amorphous SiO$_2$ with a surface OH density of 4.1 nm⁻², band of the C-H stretch of CH2 bonded to C and N (the lower in wavenumber of 2 such; one mode per cell) at the reacting site before the step O-H* + O-Hf(NEtMe)3* → (O)2Hf(NEtMe)2* + HNEtMe (earlier: Hf(NEtMe)4 binds at O-H and loses NEtMe as HNEtMe), 1.5 nm² cell by GGA-PBEsol (remark: not checked against measurements; one small patch, and a learned potential made the glass; rough, from few k-points) → infrared intensity (per cell, summed over both in-plane directions) 65 km/mol
ZnInGaO$_4$ in R3m, $\mathrm{B_{Ga}}$, ordered model, neutral, 1e20 defects/cm³ by r²SCAN + T-matrix and Boltzmann transport (remark: this method missed its lab check; the real, disordered material conducts heat much less well) → mean phonon-defect scattering rate from the mass change alone (0.5 THz) 0.0040 ns⁻¹, mean phonon-defect scattering rate from the mass change alone (1 THz) 0.059 ns⁻¹, mean phonon-defect scattering rate from the mass change alone (1.5 THz) 0.29 ns⁻¹, mean phonon-defect scattering rate from the mass change alone (2 THz) 0.81 ns⁻¹, mean phonon-defect scattering rate from the mass change alone (3 THz) 1.4 ns⁻¹, mean phonon-defect scattering rate from the mass change alone (4 THz) 4.0 ns⁻¹